Calculated properties

We ran r2SCAN on a neutral Si vacancy (site 2 of 5) in ordered Ge0.2Si0.8 (I-4m2) (50-atom host supercell, Si-rich regime) and found that its E_form is 4.05 eV.

When ScPdGa (P-62m) is calculated with PBEsol, the bulk modulus K is 121 GPa.

We ran r2SCAN on ordered AlTa0.5Nb0.5O4 (P2) and found that its density is 6.282 g/cm3, its ⟨d_NN⟩ is 1.893 Å, its lattice constant a is 4.532 Å, its length of lattice vector b is 5.453 Å, its c-axis lattice parameter is 4.878 Å and its angle β between the conventional lattice vectors a and c is 91.63 °.

We ran optB88-vdW on Mg substituting for Ba (site 1 of 2) in BaTiO3 (C2221) (1 in 6) (remark: doubtful: it includes the strain energy of another functional's geometry) and found that its substitution energy is 2.65 eV.

When LuGe2TaO8 (I-4) is calculated with HSE06, the lattice constant a is 4.841 Å and the c-axis lattice parameter is 10.61 Å.

We ran HSE06 on Ta substituting for Mo (site 2 of 2) in Mo2AlC (R3m) (1 out of 14) and found that its average DOS within approximately ±0.4 eV of the Fermi level is 0.403 states/eV per atom.

We ran optB88-vdW on Ba2NiSbO6 (I4/mmm) (remark: doubtful: the average over energy may be far from the value at the Fermi level itself, and can even change the other way) and found that its average DOS within approximately ±0.4 eV of the Fermi level is 0.308 states/eV per atom.

When S substituting for Br in Fr2LuAgBr6 (I4/mmm) (1 out of 18) is calculated with HSE06 (remark: doubtful: it includes the strain energy of another functional's geometry), the substitution energy is 2.84 eV.

We ran PBEsol on ordered Mg0.125Hg0.125Zn0.75Se0.125S0.125Te0.75 (Cm) and found that its average volume per atom is 27.4 Å^3/atom.

We ran r2SCAN on Mo substituting for Mn (next to 12 Ni) in Mn2FeCo2Ni7 (P4mm) (1 out of 8) and found that its average DOS within approximately ±0.4 eV of the Fermi level is 0.717 states/eV per atom, its near-E_F spin polarization is -37.97 %, its total spin moment m_s of the cell is 68.06 μ_B and its largest single-site spin moment (m_max) is 3.672 μ_B.

We ran HSE12s on the (11-20) surface of SrInAlGe2 (P3m1) (4.4 Å film) and found that its computed band gap is 0.83 eV.

When a neutral N vacancy in Hf2CN (R3m) (supercell of 28 atoms) is calculated with vdW-DF3-opt1, the average DOS within approximately ±0.4 eV of the Fermi level is 0.410 states/eV per atom.

When TiTa2 (110) (I4/mmm) (11.6 Å thick layer) is calculated with CHGNet 0.3.0 (machine-learned potential), the surface energy is 1.66 J m⁻².

We ran GW (G0W0 from r2SCAN) on BaSr5Ti4O14 (Cmmm) and found that its computed band gap is 3.63 eV.

When Zn substituting for Ga (2-fold site) in FeGa5 (I4/mcm) (1 out of 20) is calculated with PBEsol, the average DOS within approximately ±0.4 eV of the Fermi level is 0.602 states/eV per atom, the near-E_F spin polarization is -20.54 % and the largest single-site spin moment (m_max) is 0.732 μ_B.

When In2GaBP4 (Pmm2) is calculated with PET-OMAD-S (machine-learned potential), the average volume per atom is 20.0 Å^3/atom.